Calculated properties

Calculations on Au2HgSiS2Se2 in No. 42 with PBEsol+D3 yield a ΔHf of -0.2 eV atom⁻¹. Calculations on Cu2Sn in P63/mmc with r²SCAN yield a ΔHf of 0.2 eV atom⁻¹.